{"compound": "monoclinic HfO2", "space_group": "P21/c", "system": "Se on O's site, on the O site with 4 Hf neighbours at a mean 2.20 Å, net spin 0 μB at charge +6 and 1 μB at charge +5, in a metastable form at charge +6", "method": "HISS", "remark": "it has rearranged away from the named sites; one charge is never the lowest (negative U); an unsure charge correction; the carrier changes its orbital on the way; one vibration describes it poorly; the host also self-traps holes; such barriers missed their lab check, and real ones can be far lower", "classical barrier to hole trapping by the defect in charge state +5, from configuration-coordinate curves [eV]": 0.37, "ΔE_b for h⁺ capture (Marcus), initial charge state +5 [eV]": 0.27}
{"compound": "4H-SiC", "system": "Ta in an interstitial position, overall spin moment 1 μB when the defect charge is 0, 0 μB when it is -1", "method": "DD-r2SCAN", "remark": "such barriers missed their lab check, and real ones can be far lower", "classical barrier for electron capture at charge state 0 (configuration-coordinate diagram) [eV]": 0.02, "activation barrier for capture of an electron at charge 0, Marcus model [eV]": 0.02}
{"compound": "Si-I", "system": "vacancy, overall spin moment 1 μB when the defect charge is -1, 0 μB when it is -2", "method": "HSE", "remark": "the spin is unsure; one vibration describes it poorly; such barriers missed their lab check, and real ones can be far lower", "classical barrier for electron capture at charge state -1 (configuration-coordinate diagram) [eV]": 0.08, "activation barrier for capture of an electron at charge -1, Marcus model [eV]": 0.01}
{"compound": "beta-Si3N4", "space_group": "P63/m", "system": "Rh on Si's site, net spin 3 μB at charge -2 and 2 μB at charge -3, in a metastable form at charge -3", "method": "r²SCAN", "remark": "a lower electronic state was found; one charge is never the lowest (negative U); one vibration describes it poorly; such barriers missed their lab check, and real ones can be far lower", "classical barrier for electron capture at charge state -2 (configuration-coordinate diagram) [eV]": 0.00}
{"compound": "beta-Ga2O3", "space_group": "C2/m", "system": "Te on O's site, on the O site with 3 Ga neighbours at a mean 1.91 Å, net spin 1 μB at charge +3 and 0 μB at charge +2", "method": "r²SCAN", "remark": "one charge is never the lowest (negative U); such barriers missed their lab check, and real ones can be far lower", "classical barrier for electron capture at charge state +3 (configuration-coordinate diagram) [eV]": 0.45, "activation barrier for capture of an electron at charge +3, Marcus model [eV]": 0.39}
{"compound": "α-quartz SiO2", "space_group": "P3221", "system": "Te on O's site, net spin 2 μB at charge +2 and 1 μB at charge +1, in a metastable form at charge +1", "method": "r²SCAN", "remark": "the carrier changes its orbital on the way; one vibration describes it poorly; such barriers missed their lab check, and real ones can be far lower", "classical barrier to hole trapping by the defect in charge state +1, from configuration-coordinate curves [eV]": 0.47}